Relaxed structures from a DFT study of these cases:
- an O vacancy with added H near the interface of amorphous La2O3 on amorphous SiO2
- an O vacancy near the interface of amorphous La2O3 on amorphous SiO2

They can include metastable forms and reference structures, such as a clean host or a free molecule. Learned potentials proposed many of the starting structures, and made any amorphous part.

A periodic cell (HLa36O123Si35, charge +3), relaxed in r2SCAN:
195
Lattice="11 0 0 0 11 0 0 0 26.0342" pbc="T T T"
Si 1.461 3.839 0.013
O 4.732 5.68 0.11
O 5.748 8.062 0.277
La 1.358 0.818 0.45
O 0.926 8.105 0.363
O 7.453 10.814 0.487
La 8.766 2.902 0.692
O 9.979 0.411 0.799
O 2.803 3.288 0.807
La 10.442 6.186 0.773
O 0.166 3.395 0.888
O 3.052 10.456 1.076
La 2.905 7.013 1.242
O 6.138 3.23 1.435
O 8.803 4.929 2.112
La 7.296 9.073 2.191
O 5.451 10.573 2.357
La 6.446 5.188 2.473
O 1.106 5.976 2.464
O 8.631 2.088 2.832
O 9.352 8.177 2.779
O 4.171 5.805 2.946
O 1.278 0.826 2.988
La 10.028 0.149 3.289
La 2.667 3.859 3.307
O 2.716 8.297 3.323
La 6.389 1.525 3.424
La 3.251 10.724 3.454
O 4 2.156 4.016
La 0.489 7.598 3.972
O 7.878 10.418 4.14
La 9.5 3.978 4.26
O 6.878 4.092 4.397
O 6.245 8.078 4.462
H 6.221 9.05 4.542
O 0.909 3.843 4.868
La 3.955 7.07 4.861
O 10.122 1.728 5.036
O 10.645 9.518 5.165
O 9.704 6.155 5.51
La 8.655 8.296 5.474
O 3.56 4.92 5.581
O 6.304 1.384 5.788
La 1.234 1.651 5.831
O 2.718 10.691 5.857
O 1.878 7.409 5.997
La 5.38 3.523 6.196
La 8.496 0.921 6.455
La 1.425 5.21 6.849
La 1.278 9.467 7.16
O 8.706 3.099 7.483
O 10.636 0.248 7.747
O 1.464 2.911 7.731
O 8.746 8.184 7.736
La 5.034 10.749 7.868
O 6.231 4.981 7.971
La 8.629 5.696 7.953
O 4.904 2.038 8.296
O 7.31 0.272 8.387
O 10.845 5.413 8.616
O 2.943 9.929 8.666
O 2.823 5.424 8.861
La 7.079 2.65 9.246
La 10.529 2.923 9.243
La 4.835 6.63 9.28
La 9.258 10.047 9.324
La 3.098 2.973 9.448
O 5.556 8.878 9.409
O 8.515 4.511 10.06
O 9.082 1.432 10.294
La 1.174 6.123 10.53
O 0.236 8.825 10.591
O 1.111 3.769 10.768
O 2.468 1.256 10.932
La 2.508 9.875 10.94
O 3.24 7.319 11.141
O 6.118 6.533 11.193
O 4.151 3.863 11.503
O 8.451 9.865 11.53
O 6.53 2.456 11.57
La 6.324 8.87 11.622
La 8.007 5.308 12.147
O 4.765 10.552 12.301
La 8.503 1.177 12.443
Si 5.358 3.206 12.396
La 1.952 2.651 12.658
O 10.629 6.297 12.666
La 10.217 8.787 12.793
La 4.234 6.136 12.917
O 0.043 1.486 13.134
O 5.963 4.45 13.225
O 1.926 5.136 13.191
O 1.478 9.694 13.19
O 4.572 2.078 13.317
O 8.866 3.406 13.291
O 8.115 7.576 13.326
Si 4.718 0.463 13.621
Si 0.553 5.681 13.86
O 5.627 7.796 13.874
O 9.557 10.703 14.144
O 3.346 0.197 14.442
O 6.107 0.294 14.499
Si 10.641 0.82 14.571
Si 7.083 7.767 14.58
Si 2.053 10.218 14.597
O 10.783 4.519 14.705
Si 9.47 3.539 14.782
O 0.931 6.902 14.919
O 0.927 0.158 15.335
O 9.932 2.085 15.366
O 7.376 9.162 15.359
O 3.497 6.372 15.45
O 2.529 8.923 15.455
O 8.28 4.155 15.703
O 7.339 6.603 15.682
Si 2.205 7.387 15.798
Si 6.675 10.523 15.845
O 5.612 4.756 16.183
Si 7.202 5.16 16.378
Si 4.202 5.401 16.624
O 7.742 0.421 16.668
O 5.405 10.22 16.803
O 3.065 4.292 16.934
O 2.049 7.303 17.405
O 0.919 2.9 17.733
O 4.445 6.373 17.892
Si 8.235 1.145 18.028
O 7.563 5.175 17.969
O 9.847 1.325 18.115
O 7.518 2.59 18.166
Si 2.341 3.526 18.167
Si 3.313 7.414 18.437
Si 5.171 9.867 18.363
O 3.902 8.896 18.501
O 3.374 2.367 18.604
Si 10.71 2.538 18.758
O 9.709 3.809 18.949
Si 8.089 3.936 18.874
O 6.524 9.152 18.952
O 4.837 0.224 19.186
O 7.828 0.334 19.363
O 1.964 4.532 19.392
Si 3.761 1.284 19.732
O 2.86 6.941 19.89
Si 7.58 9.869 19.956
O 2.436 0.5 20.232
O 0.36 2.144 20.204
O 9.027 9.166 20.212
O 7.516 4.046 20.387
Si 2.514 5.511 20.547
Si 1.096 0.956 21.029
O 4.405 2.132 20.97
O 3.861 4.802 21.098
O 0.041 10.75 21.117
O 0.329 8.158 21.211
Si 10.251 9.363 21.276
O 6.772 9.986 21.359
Si 4.39 3.487 21.839
O 1.502 5.888 21.772
Si 7.418 3.783 21.96
Si 1.334 7.441 22.259
O 2.864 8.056 22.295
O 8.021 2.337 22.43
O 5.855 3.789 22.441
O 1.622 1.448 22.496
O 9.562 9.371 22.739
O 8.127 4.984 22.766
Si 6.34 9.964 22.876
O 3.476 3.264 23.176
O 4.791 9.595 23.214
Si 3.871 8.279 23.507
O 6.466 0.433 23.553
Si 2.454 2.087 23.717
O 7.207 8.888 23.725
Si 7.608 1.582 23.807
O 0.814 7.73 23.773
O 4.879 7.074 23.89
Si 8.804 8.627 23.921
O 9.1 7.058 24.043
Si 8.373 5.613 24.221
O 8.89 0.837 24.503
O 3.401 1.237 24.735
O 1.379 2.852 24.695
O 0.961 10.283 24.806
O 7.016 2.602 24.889
O 3.034 8.59 24.891
O 6.97 5.931 25.017
Si 1.317 8.757 24.971
O 9.273 4.76 25.212
Si 5.614 6.771 25.325
O 9.213 9.266 25.36
La 4.896 3.423 25.515
O 1.536 5.409 25.782
Si 8.902 10.812 25.796
La 4.873 10.467 25.97

A periodic cell (HLa36O123Si35, charge +3), relaxed in r2SCAN:
195
Lattice="11 0 0 0 11 0 0 0 26.0342" pbc="T T T"
Si 1.461 3.828 0.041
O 4.627 5.781 0.098
O 0.909 8.129 0.305
O 5.699 8.132 0.262
La 1.352 0.762 0.448
O 7.421 10.848 0.522
O 9.964 0.437 0.832
La 8.745 2.943 0.759
O 2.794 3.256 0.842
La 10.492 6.196 0.776
O 0.16 3.421 0.928
O 3.059 10.345 1.059
La 2.916 7.221 1.26
O 6.131 3.326 1.535
O 8.857 4.964 2.201
La 7.186 9.094 2.357
O 5.427 10.708 2.37
O 1.136 6.108 2.475
La 6.524 5.37 2.671
O 8.632 2.084 2.909
O 4.165 5.909 2.947
O 9.419 8.387 2.899
O 1.268 0.71 2.965
La 2.677 4.087 3.225
La 10.03 0.068 3.309
La 6.425 1.611 3.442
O 2.732 8.391 3.392
La 3.281 10.725 3.418
La 0.468 7.625 4.093
O 6.46 7.572 4.075
O 7.86 10.477 4.233
O 3.706 2.314 4.288
La 9.545 3.975 4.309
O 6.881 4.038 4.461
O 0.952 4.008 4.821
La 4.108 7.215 4.849
O 10.277 1.738 5.044
O 10.596 9.513 5.32
La 8.48 8.265 5.42
La 1.485 1.796 5.603
O 9.686 6.182 5.552
O 3.646 5.131 5.653
O 6.241 1.37 5.798
O 2.91 10.723 5.9
O 1.905 7.513 6.095
La 5.309 3.541 6.18
La 8.569 0.914 6.391
La 1.494 5.283 6.852
La 1.346 9.589 7.149
O 8.755 3.092 7.455
O 1.53 2.899 7.641
La 5.015 10.881 7.564
O 8.4 8.111 7.775
O 10.583 0.264 7.89
La 8.661 5.668 7.939
O 6.226 4.876 8.056
O 4.884 2.056 8.237
O 7.319 0.275 8.287
O 10.88 5.426 8.61
H 6.744 8.523 8.586
O 3.091 9.966 8.69
O 2.84 5.326 8.9
O 5.869 8.683 9.016
La 10.554 2.803 9.128
La 7.088 2.629 9.199
La 4.848 6.417 9.266
La 9.211 10.042 9.295
La 3.068 2.872 9.434
O 8.53 4.48 10.058
O 9.068 1.399 10.276
La 1.169 6.04 10.527
O 0.219 8.819 10.579
O 1.081 3.701 10.74
La 2.466 9.85 10.918
O 2.433 1.205 10.96
O 3.307 7.311 11.101
O 6.145 6.508 11.197
O 6.539 2.455 11.533
O 4.154 3.851 11.452
O 8.394 9.834 11.519
La 6.351 8.785 11.678
La 8.027 5.252 12.125
O 4.81 10.499 12.26
La 8.495 1.161 12.42
Si 5.351 3.184 12.354
La 1.919 2.626 12.65
O 10.604 6.271 12.671
La 10.209 8.764 12.764
La 4.23 6.107 12.909
O 0.029 1.44 13.118
O 1.916 5.132 13.138
O 5.942 4.421 13.206
O 1.464 9.627 13.175
O 4.567 2.036 13.255
O 8.858 3.368 13.304
O 8.084 7.593 13.306
Si 4.724 0.425 13.575
Si 0.551 5.656 13.847
O 5.622 7.788 13.876
O 9.545 10.666 14.131
O 3.341 0.148 14.375
O 6.096 0.268 14.481
Si 10.634 0.776 14.558
Si 7.08 7.758 14.592
Si 2.053 10.169 14.57
O 10.812 4.463 14.677
Si 9.484 3.502 14.786
O 0.939 6.858 14.917
O 0.93 0.112 15.307
O 9.947 2.047 15.363
O 3.507 6.327 15.435
O 2.545 8.881 15.43
O 7.357 9.149 15.382
O 8.316 4.141 15.717
O 7.361 6.579 15.664
Si 2.219 7.348 15.789
Si 6.668 10.528 15.846
O 5.64 4.733 16.179
Si 7.228 5.143 16.384
O 7.74 0.445 16.645
Si 4.224 5.37 16.618
O 5.407 10.243 16.819
O 3.096 4.255 16.934
O 2.068 7.272 17.394
O 0.941 2.868 17.728
O 4.47 6.36 17.869
Si 8.236 1.157 18.015
O 7.587 5.181 17.973
O 9.849 1.323 18.11
O 7.531 2.606 18.172
Si 2.356 3.506 18.172
Si 3.335 7.393 18.425
Si 5.17 9.866 18.375
O 3.908 8.88 18.48
O 3.386 2.361 18.643
Si 10.725 2.529 18.756
O 9.736 3.812 18.93
Si 8.117 3.946 18.886
O 6.521 9.149 18.967
O 4.824 0.207 19.215
O 7.813 0.34 19.337
O 1.957 4.536 19.367
Si 3.757 1.27 19.772
O 2.897 6.917 19.879
Si 7.58 9.885 19.959
O 0.364 2.144 20.207
O 9.029 9.192 20.211
O 2.425 0.49 20.257
O 7.573 4.066 20.407
Si 2.511 5.496 20.536
O 4.402 2.105 21.017
Si 1.093 0.967 21.058
O 3.829 4.76 21.108
O 0.334 8.182 21.173
O 0.025 10.774 21.165
Si 10.246 9.375 21.286
O 6.786 10.034 21.363
O 1.488 5.9 21.739
Si 4.39 3.471 21.873
Si 7.43 3.817 21.983
Si 1.336 7.456 22.217
O 2.864 8.073 22.253
O 5.861 3.813 22.423
O 1.634 1.481 22.51
O 8.029 2.379 22.48
O 9.555 9.34 22.745
O 8.107 5.026 22.806
Si 6.336 10.011 22.875
O 3.506 3.257 23.231
O 4.779 9.64 23.178
Si 3.87 8.315 23.467
O 6.455 0.477 23.564
O 0.802 7.732 23.727
O 7.192 8.938 23.737
Si 2.467 2.088 23.752
Si 7.596 1.623 23.852
O 4.893 7.127 23.857
Si 8.783 8.655 23.954
O 9.052 7.084 24.126
Si 8.322 5.638 24.276
O 8.87 0.872 24.547
O 1.378 2.84 24.727
O 3.385 1.207 24.767
O 3.013 8.613 24.837
O 0.941 10.298 24.755
O 6.992 2.631 24.94
Si 1.303 8.771 24.911
O 6.903 5.935 25.055
O 9.22 4.78 25.269
Si 5.564 6.828 25.326
O 9.201 9.311 25.376
La 4.917 3.521 25.634
O 1.547 5.399 25.82
Si 8.869 10.841 25.841
La 4.906 10.517 25.943

A periodic cell (HLa36O123Si35, charge +2, net moment 1 μB), relaxed in r2SCAN:
195
Lattice="11 0 0 0 11 0 0 0 26.0342" pbc="T T T"
Si 1.435 3.835 0.046
O 4.595 5.78 0.061
O 5.68 8.134 0.233
O 0.9 8.139 0.292
La 1.336 0.773 0.466
O 7.403 10.864 0.488
O 9.948 0.435 0.83
La 8.732 2.95 0.776
O 2.773 3.269 0.844
La 10.456 6.238 0.812
O 0.145 3.382 0.923
O 3.027 10.341 1.065
La 2.891 7.22 1.282
O 6.122 3.29 1.518
O 8.844 4.954 2.211
La 7.208 9.072 2.315
O 5.403 10.698 2.338
O 1.099 6.119 2.48
La 6.491 5.364 2.681
O 9.45 8.383 2.811
O 8.621 2.074 2.915
O 4.134 5.883 2.915
O 1.26 0.707 2.964
La 2.652 4.098 3.245
La 10.021 0.049 3.315
La 6.415 1.577 3.441
O 2.693 8.396 3.4
La 3.265 10.706 3.432
O 6.477 7.509 3.917
La 0.39 7.609 4.123
O 7.84 10.457 4.175
O 3.699 2.317 4.299
La 9.499 3.967 4.333
O 6.866 4.023 4.466
O 0.91 4.049 4.837
La 4.095 7.232 4.871
O 10.272 1.729 5.044
O 10.487 9.488 5.34
La 8.338 8.265 5.464
La 1.477 1.809 5.61
O 3.637 5.123 5.644
O 9.568 6.198 5.552
O 6.272 1.375 5.784
O 2.789 10.764 5.902
O 1.852 7.503 6.082
La 5.3 3.519 6.177
La 8.572 0.89 6.383
La 1.517 5.287 6.86
La 1.312 9.573 7.154
O 8.767 3.082 7.448
La 5.028 10.79 7.585
O 1.544 2.911 7.658
O 8.435 8.101 7.841
O 10.588 0.259 7.905
La 8.662 5.675 7.943
O 6.22 4.845 8.105
O 4.89 2.029 8.221
O 7.342 0.273 8.283
O 10.892 5.443 8.608
H 6.764 8.605 8.708
O 3.101 9.885 8.683
O 2.88 5.36 8.903
La 10.564 2.802 9.125
La 7.085 2.62 9.179
La 4.878 6.516 9.175
O 5.976 8.819 9.263
La 9.193 10.034 9.299
La 3.113 2.903 9.417
O 8.56 4.46 10.06
O 9.082 1.397 10.284
La 1.183 6.063 10.509
O 0.253 8.781 10.603
O 1.101 3.712 10.727
O 2.461 1.21 10.929
La 2.496 9.837 10.909
O 3.322 7.34 11.095
O 6.147 6.509 11.175
O 6.538 2.442 11.529
O 4.141 3.826 11.497
O 8.437 9.837 11.548
La 6.379 8.789 11.72
La 8.03 5.249 12.098
O 4.801 10.489 12.286
La 8.515 1.163 12.414
Si 5.364 3.171 12.368
La 1.941 2.626 12.614
O 10.616 6.266 12.662
La 10.238 8.762 12.768
La 4.247 6.099 12.858
O 0.046 1.443 13.119
O 1.927 5.127 13.14
O 5.966 4.414 13.202
O 1.494 9.647 13.181
O 4.593 2.027 13.286
O 8.87 3.374 13.307
O 8.109 7.581 13.325
Si 4.739 0.417 13.596
Si 0.56 5.653 13.838
O 5.641 7.74 13.911
O 9.564 10.668 14.144
O 3.373 0.145 14.425
O 6.126 0.252 14.481
Si 10.654 0.78 14.559
Si 7.103 7.734 14.607
Si 2.074 10.176 14.581
O 10.814 4.479 14.689
Si 9.497 3.504 14.785
O 0.947 6.865 14.904
O 0.949 0.119 15.316
O 9.969 2.053 15.366
O 3.512 6.319 15.423
O 2.551 8.88 15.441
O 7.374 9.132 15.396
O 8.325 4.119 15.731
O 7.403 6.571 15.692
Si 2.228 7.342 15.777
Si 6.692 10.516 15.846
O 5.654 4.732 16.173
Si 7.243 5.131 16.388
O 7.763 0.436 16.644
Si 4.236 5.37 16.602
O 5.427 10.247 16.82
O 3.113 4.253 16.934
O 2.076 7.258 17.385
O 0.95 2.87 17.726
O 4.484 6.362 17.854
Si 8.251 1.151 18.014
O 7.59 5.171 17.98
O 9.863 1.319 18.116
O 7.542 2.599 18.176
Si 2.365 3.51 18.169
Si 3.345 7.389 18.41
Si 5.175 9.865 18.37
O 3.91 8.881 18.462
O 3.388 2.361 18.646
Si 10.736 2.529 18.755
O 9.746 3.81 18.929
Si 8.126 3.939 18.89
O 6.519 9.145 18.971
O 4.823 0.203 19.212
O 7.818 0.335 19.332
O 1.961 4.545 19.358
Si 3.759 1.268 19.773
O 2.917 6.917 19.869
Si 7.578 9.885 19.96
O 0.377 2.148 20.207
O 9.027 9.189 20.208
O 2.426 0.488 20.258
O 7.585 4.067 20.409
Si 2.519 5.502 20.53
O 4.407 2.102 21.014
Si 1.097 0.968 21.062
O 3.83 4.754 21.099
O 0.33 8.186 21.161
O 0.023 10.778 21.156
Si 10.243 9.379 21.284
O 6.784 10.046 21.36
O 1.494 5.912 21.728
Si 4.391 3.469 21.872
Si 7.435 3.816 21.985
Si 1.335 7.468 22.21
O 2.858 8.093 22.235
O 5.864 3.817 22.409
O 1.634 1.48 22.511
O 8.033 2.375 22.468
O 9.551 9.347 22.74
O 8.114 5.021 22.81
Si 6.327 10.027 22.872
O 3.502 3.257 23.222
O 4.77 9.656 23.156
Si 3.862 8.332 23.454
O 6.449 0.493 23.553
O 0.799 7.748 23.714
O 7.184 8.95 23.725
Si 7.597 1.631 23.848
Si 2.46 2.096 23.759
O 4.881 7.138 23.828
Si 8.773 8.662 23.947
O 9.039 7.091 24.105
Si 8.314 5.644 24.28
O 8.872 0.872 24.53
O 1.37 2.858 24.717
O 0.933 10.312 24.748
O 3.377 1.219 24.774
O 3.007 8.629 24.822
O 6.999 2.653 24.922
Si 1.298 8.787 24.906
O 6.885 5.945 25.035
O 9.208 4.803 25.287
Si 5.539 6.829 25.304
O 9.189 9.316 25.369
La 4.905 3.509 25.656
O 1.499 5.406 25.833
Si 8.858 10.85 25.831
La 4.888 10.515 25.968

A periodic cell (HLa36O123Si35, charge +1), relaxed in r2SCAN:
195
Lattice="11 0 0 0 11 0 0 0 26.0342" pbc="T T T"
O 4.56 5.778 0.002
Si 1.4 3.864 0.052
O 5.664 8.131 0.204
O 0.901 8.179 0.29
La 1.324 0.81 0.478
O 7.392 10.866 0.467
O 9.942 0.421 0.829
La 8.741 2.966 0.79
O 2.758 3.319 0.838
O 0.144 3.298 0.911
La 10.371 6.362 0.89
O 3.006 10.372 1.065
La 2.853 7.176 1.286
O 6.113 3.263 1.51
O 8.833 4.928 2.232
La 7.222 9.04 2.286
O 5.389 10.682 2.313
O 1.058 6.118 2.488
O 9.469 8.235 2.648
La 6.475 5.348 2.691
O 8.62 2.056 2.918
O 4.117 5.844 2.885
O 1.267 0.732 2.972
La 10.031 0.048 3.318
La 2.644 4.079 3.269
La 6.412 1.544 3.432
O 2.666 8.381 3.393
La 3.258 10.673 3.438
O 6.474 7.477 3.852
O 7.853 10.401 4.109
La 0.352 7.581 4.154
O 3.721 2.3 4.305
La 9.467 3.947 4.362
O 6.859 4.008 4.462
O 0.884 4.049 4.851
La 4.082 7.216 4.882
O 10.264 1.707 5.047
O 10.451 9.474 5.284
La 8.24 8.23 5.492
La 1.469 1.795 5.618
O 3.618 5.085 5.624
O 9.5 6.173 5.573
O 6.331 1.386 5.763
O 2.719 10.759 5.896
O 1.827 7.475 6.079
La 5.301 3.494 6.169
La 8.57 0.845 6.384
La 1.527 5.269 6.864
La 1.291 9.549 7.154
O 8.779 3.059 7.45
La 5.026 10.714 7.62
O 1.548 2.897 7.672
O 10.592 0.224 7.897
La 8.665 5.681 7.946
O 8.543 8.101 7.874
O 4.889 2.011 8.194
O 6.215 4.774 8.166
O 7.35 0.257 8.298
O 10.898 5.433 8.611
H 6.699 8.635 8.697
O 3.075 9.87 8.691
O 2.896 5.355 8.904
La 10.565 2.805 9.125
La 4.909 6.502 9.114
La 7.083 2.602 9.163
O 5.979 8.866 9.326
La 9.192 10.008 9.301
La 3.139 2.894 9.406
O 8.586 4.442 10.069
O 9.106 1.387 10.294
La 1.196 6.063 10.499
O 0.266 8.757 10.632
O 1.115 3.711 10.73
O 2.483 1.204 10.934
La 2.507 9.822 10.91
O 3.318 7.35 11.111
O 6.175 6.518 11.174
O 6.54 2.425 11.53
O 4.141 3.809 11.517
O 8.452 9.83 11.57
La 6.389 8.784 11.73
La 8.04 5.245 12.082
O 4.797 10.479 12.306
La 8.529 1.16 12.405
Si 5.376 3.16 12.373
La 1.955 2.623 12.601
O 10.627 6.26 12.663
La 4.261 6.094 12.826
La 10.25 8.757 12.776
O 0.055 1.448 13.132
O 5.983 4.407 13.199
O 1.941 5.121 13.155
O 1.5 9.66 13.194
O 4.609 2.023 13.305
O 8.876 3.373 13.316
O 8.126 7.572 13.345
Si 4.744 0.414 13.607
Si 0.571 5.65 13.838
O 5.651 7.726 13.927
O 9.573 10.671 14.162
O 3.384 0.15 14.45
O 6.135 0.245 14.488
Si 10.662 0.785 14.568
Si 7.114 7.727 14.616
Si 2.08 10.185 14.593
O 10.819 4.486 14.701
Si 9.505 3.506 14.789
O 0.954 6.867 14.905
O 0.956 0.127 15.332
O 9.981 2.059 15.38
O 3.522 6.325 15.42
O 7.384 9.125 15.41
O 2.556 8.886 15.452
O 8.335 4.118 15.744
O 7.412 6.574 15.713
Si 2.237 7.345 15.772
Si 6.706 10.513 15.847
O 5.662 4.73 16.181
Si 7.251 5.13 16.394
O 7.777 0.439 16.64
Si 4.246 5.38 16.597
O 5.443 10.253 16.829
O 3.12 4.266 16.939
O 2.083 7.258 17.382
O 0.962 2.876 17.73
O 4.496 6.374 17.849
Si 8.262 1.158 18.007
O 7.595 5.176 17.988
O 9.873 1.323 18.12
O 7.555 2.605 18.171
Si 2.373 3.524 18.173
Si 3.352 7.396 18.405
Si 5.179 9.872 18.375
O 3.913 8.89 18.46
O 3.398 2.376 18.651
Si 10.746 2.535 18.755
O 9.758 3.817 18.924
Si 8.136 3.943 18.892
O 6.517 9.151 18.988
O 4.824 0.213 19.211
O 7.819 0.345 19.321
O 1.962 4.556 19.363
Si 3.767 1.282 19.777
O 2.925 6.927 19.864
Si 7.579 9.903 19.966
O 0.381 2.158 20.209
O 9.028 9.207 20.205
O 2.434 0.504 20.261
O 7.604 4.067 20.412
Si 2.525 5.516 20.532
O 4.423 2.115 21.012
Si 1.104 0.981 21.069
O 3.84 4.766 21.089
O 0.316 8.19 21.158
O 0.035 10.785 21.153
Si 10.242 9.393 21.286
O 6.793 10.09 21.362
O 1.502 5.93 21.729
Si 4.403 3.484 21.87
Si 7.451 3.811 21.989
Si 1.329 7.487 22.213
O 2.844 8.126 22.218
O 5.877 3.835 22.397
O 1.639 1.502 22.512
O 8.032 2.36 22.454
O 9.543 9.375 22.735
O 8.149 4.996 22.822
Si 6.317 10.059 22.871
O 4.758 9.684 23.121
O 3.509 3.276 23.21
Si 3.853 8.364 23.437
O 6.432 0.519 23.561
O 0.797 7.777 23.712
O 7.173 8.975 23.713
Si 2.458 2.129 23.764
O 4.869 7.164 23.792
Si 7.599 1.64 23.852
Si 8.759 8.677 23.934
O 9.019 7.105 24.056
Si 8.312 5.656 24.285
O 8.871 0.866 24.519
O 1.37 2.91 24.699
O 0.931 10.345 24.735
O 3.373 1.257 24.781
O 3.006 8.66 24.806
O 7.021 2.685 24.909
Si 1.298 8.822 24.906
O 6.865 5.958 24.996
O 9.197 4.86 25.331
Si 5.515 6.832 25.272
O 9.18 9.312 25.361
La 4.897 3.498 25.672
Si 8.852 10.85 25.827
O 1.417 5.437 25.866
La 4.873 10.511 25.989

A periodic cell (HLa36O123Si35, charge +2, net moment 1 μB), relaxed in r2SCAN:
195
Lattice="11 0 0 0 11 0 0 0 26.0342" pbc="T T T"
Si 1.458 3.829 0.035
O 4.619 5.775 0.064
O 5.701 8.129 0.233
O 0.923 8.137 0.294
La 1.365 0.767 0.458
O 7.431 10.853 0.484
O 9.977 0.433 0.817
La 8.758 2.942 0.764
O 2.797 3.262 0.831
La 10.489 6.223 0.79
O 0.169 3.392 0.921
O 3.058 10.33 1.056
La 2.923 7.227 1.278
O 6.141 3.29 1.514
O 8.871 4.954 2.191
La 7.236 9.075 2.327
O 5.432 10.707 2.336
O 1.135 6.113 2.461
La 6.523 5.367 2.669
O 9.472 8.389 2.817
O 1.291 0.71 2.949
O 8.648 2.071 2.901
O 4.168 5.886 2.916
La 2.689 4.1 3.226
La 10.052 0.045 3.307
La 6.443 1.587 3.436
O 2.726 8.395 3.395
La 3.292 10.705 3.419
O 6.504 7.505 3.917
La 0.424 7.596 4.109
O 7.873 10.463 4.186
O 3.727 2.32 4.281
La 9.541 3.971 4.309
O 6.908 4.013 4.452
O 0.956 4.053 4.826
La 4.131 7.238 4.87
O 10.306 1.735 5.031
O 10.554 9.503 5.302
O 9.608 6.184 5.513
La 8.396 8.264 5.464
La 1.517 1.815 5.588
O 3.681 5.131 5.651
O 6.262 1.351 5.787
O 2.838 10.776 5.897
O 1.875 7.5 6.077
La 5.35 3.559 6.177
La 8.624 0.891 6.387
La 1.554 5.28 6.862
La 1.323 9.573 7.134
O 8.784 3.059 7.449
La 5.084 10.888 7.455
O 1.567 2.89 7.651
O 8.645 8.08 7.799
O 10.575 0.235 7.89
La 8.706 5.684 7.932
O 6.273 4.854 8.082
O 7.336 0.23 8.249
O 4.915 2.071 8.196
O 10.918 5.392 8.594
O 3.091 9.849 8.685
O 2.91 5.334 8.903
La 10.585 2.789 9.118
La 7.112 2.632 9.182
La 4.899 6.492 9.185
H 4.45 9.201 9.259
La 9.183 9.978 9.281
La 3.121 2.885 9.422
O 5.384 8.93 9.513
O 8.563 4.469 10.063
O 9.073 1.404 10.264
La 1.187 6.04 10.528
O 0.228 8.802 10.627
O 1.111 3.696 10.732
O 2.44 1.192 10.927
La 2.466 9.836 10.947
O 6.155 6.54 11.161
O 3.234 7.27 11.153
O 6.515 2.41 11.522
O 4.136 3.818 11.496
O 8.402 9.831 11.537
La 6.316 8.822 11.743
La 8.033 5.271 12.1
La 8.514 1.166 12.392
Si 5.36 3.162 12.366
O 4.721 10.485 12.352
La 1.938 2.614 12.625
O 10.62 6.264 12.663
La 10.211 8.765 12.776
La 4.229 6.085 12.875
O 0.039 1.452 13.141
O 5.974 4.411 13.182
O 1.914 5.098 13.173
O 1.469 9.675 13.202
O 4.577 2.042 13.304
O 8.858 3.379 13.299
O 8.115 7.559 13.351
Si 4.695 0.435 13.643
Si 0.549 5.65 13.852
O 5.635 7.737 13.91
O 9.532 10.682 14.136
O 3.321 0.199 14.476
O 6.088 0.264 14.513
Si 10.621 0.787 14.572
Si 7.094 7.731 14.615
Si 2.04 10.197 14.61
O 10.781 4.492 14.707
Si 9.47 3.51 14.784
O 0.939 6.869 14.909
O 0.896 0.112 15.35
O 9.934 2.06 15.374
O 3.501 6.332 15.431
O 2.536 8.894 15.45
O 7.362 9.139 15.385
O 8.291 4.125 15.721
O 7.371 6.584 15.722
Si 2.216 7.354 15.783
Si 6.676 10.512 15.857
O 5.631 4.731 16.176
Si 7.219 5.133 16.395
Si 4.218 5.377 16.608
O 7.752 0.424 16.657
O 5.417 10.226 16.833
O 3.093 4.262 16.938
O 2.066 7.271 17.392
O 0.948 2.861 17.733
O 4.471 6.364 17.862
Si 8.248 1.142 18.021
O 7.574 5.161 17.985
O 9.86 1.312 18.117
O 7.537 2.587 18.181
Si 2.363 3.502 18.172
Si 3.332 7.391 18.421
Si 5.176 9.854 18.386
O 3.907 8.878 18.494
O 3.398 2.354 18.631
Si 10.731 2.521 18.758
O 9.74 3.803 18.929
Si 8.119 3.93 18.89
O 6.525 9.135 18.978
O 4.835 0.2 19.221
O 7.825 0.326 19.342
O 1.966 4.519 19.378
Si 3.766 1.269 19.767
O 2.895 6.908 19.872
Si 7.591 9.871 19.962
O 2.431 0.491 20.247
O 0.368 2.139 20.211
O 9.042 9.176 20.201
O 7.579 4.058 20.41
Si 2.521 5.49 20.539
O 4.409 2.109 21.006
Si 1.102 0.961 21.058
O 3.848 4.763 21.103
O 0.344 8.171 21.163
O 0.037 10.763 21.152
Si 10.257 9.365 21.279
O 6.804 10.025 21.365
O 1.501 5.896 21.743
Si 4.398 3.47 21.872
Si 7.44 3.808 21.986
Si 1.347 7.455 22.215
O 2.873 8.075 22.239
O 5.871 3.805 22.42
O 1.645 1.471 22.507
O 8.043 2.369 22.465
O 9.561 9.337 22.733
O 8.12 5.017 22.804
Si 6.344 10.014 22.875
O 3.504 3.256 23.216
O 4.787 9.643 23.156
Si 3.88 8.318 23.455
O 6.463 0.482 23.551
O 0.812 7.742 23.718
O 7.201 8.942 23.735
Si 7.614 1.619 23.844
Si 2.473 2.086 23.753
O 4.904 7.127 23.829
Si 8.791 8.654 23.946
O 9.057 7.082 24.102
Si 8.332 5.635 24.274
O 8.892 0.86 24.519
O 1.381 2.841 24.716
O 0.958 10.306 24.742
O 3.398 1.213 24.764
O 3.026 8.614 24.822
O 7.019 2.639 24.922
Si 1.318 8.78 24.906
O 6.908 5.936 25.04
O 9.232 4.789 25.269
Si 5.563 6.822 25.306
O 9.219 9.307 25.364
La 4.928 3.506 25.646
O 1.527 5.398 25.81
Si 8.886 10.841 25.824
La 4.92 10.511 25.963
